Computed values

Crystal & Space group & Case & Functional & Remark & Result \\
\hline
Mn2P2O7 & P21/c & +0.8% biaxial strain in the (001) plane & hybrid DFT (HSE06) & not the ground state & theoretical band gap 4.59 eV \\
Zn2Cd2Se3Te & Pmm2 & - & DFT (PBEsol) & - & electron effective mass 0.05 electron masses \\
simple cubic bismuth & - & - & AM05 & - & density of states within about 0.2 eV of the Fermi level 0.566 states/eV per atom; mean Fermi velocity 16.35 10⁵ m/s \\
Mg3NiBi & P42/mnm & - & DFT (PBE) & - & formation energy -0.09 eV per atom \\
barium germanate & P63mc & - & rigid-ion Morse (force field) & doubtful & volume 14.7 Å³ per atom \\
ordered Ge0.75Si0.25O2 & R-3 & - & DFT (PBE) & - & electron effective mass 0.21 electron masses \\
MgHgZn2S4 & P3m1 & - & MACE-MPA-0 (machine-learned potential) & - & elastic constant C44 17.08 GPa; Poisson's ratio (Hill average) 0.336; longitudinal speed of sound in a polycrystal 4.422 km/s; transverse speed of sound in a polycrystal 2.195 km/s; elastic Debye temperature 259.4 K \\
YAlN2 & R-3m & - & rev-vdW-DF2 & - & formation energy -1.49 eV per atom \\
ZrTi3Si3Ge & Pm & -1.2% biaxial strain in the (001) plane & DFT (PBEsol) & - & volume 15.3 Å³ per atom \\
Ba2Bi2O5 & P21/c & - & DFT (PBE) & doubtful & hole mass (harmonic mean over directions) 1.191 m_e \\
LiMg6MnO8 & P4/mmm & - & PBE+U & - & lattice constant a 4.240 Å; lattice constant c 8.496 Å \\
lanthanum yttrium oxide & P3m1 & under biaxial strain of +3% in the (0001) plane & DFT (PBEsol) & without LO-TO splitting & highest zone-center phonon 494 cm⁻¹ \\